[r²SCAN on HSE06 geometries] beta-N₄Si₃ in P6₃/m, #176, As substituting for Si, charge 0, spin 1/2, about Cs symmetry, nucleus: Si with 4 N at 1.68 to 1.73 Å, 3.02 Å from the atom with the most spin, mean of 2 alike (remark: this charge is never the stable one; the isotropic part lacks core polarization): isotropic hyperfine constant a(²⁹Si) = -19.2 MHz, anisotropic ²⁹Si hyperfine constant b (A∥ = a + 2b) = -3.40 MHz
[DD-PBE0 on HSE06 geometries] Si, Zn–vacancy pair, charge -2, spin 1, about C3v symmetry, nucleus: Si with 3 Si at 2.33 to 2.36 Å and 1 Zn at 2.38 Å, 4.33 Å from the atom with the most spin, mean of 3 alike (remark: the isotropic part lacks core polarization): isotropic hyperfine constant a(²⁹Si) = -11.2 MHz, anisotropic ²⁹Si hyperfine constant b (A∥ = a + 2b) = -2.29 MHz
[DFT-HSE06] 4H-CSi, C self-interstitial, 4H polytype, charge -1, spin 1/2, about Cs symmetry, nucleus: Si with 4 C at 1.78 to 1.90 Å, 1.78 Å from the atom with the most spin, the higher in isotropic coupling's size of 2 such (remark: the isotropic part lacks core polarization): isotropic hyperfine constant a(²⁹Si) = 34.9 MHz, anisotropic ²⁹Si hyperfine constant b (A∥ = a + 2b) = 0.78 MHz
[DFT-HSE06] alpha-quartz SiO2 in P3221, vacancy of Si next to interstitial H, charge -2, spin 1/2, about C1 symmetry, nucleus: Si with 4 O at 1.58 to 1.64 Å, 3.71 Å from the atom with the most spin (remark: the isotropic part lacks core polarization): isotropic hyperfine constant a(²⁹Si) = -13.6 MHz, anisotropic ²⁹Si hyperfine constant b (A∥ = a + 2b) = -1.60 MHz
[DD-PBE0 on HSE06 geometries] zinc-blende SiGe in F-43m, interstitial Si, an ordered alloy, charge -1, spin 1/2, about C1 symmetry, nucleus: Si with 4 Ge at 2.38 to 2.40 Å, 5.17 Å from the atom with the most spin, the higher in isotropic coupling's size of 2 such (remark: the state is in doubt; probably depends on the cell's size; the isotropic part lacks core polarization): isotropic hyperfine constant a(²⁹Si) = -42.4 MHz, anisotropic ²⁹Si hyperfine constant b (A∥ = a + 2b) = -0.51 MHz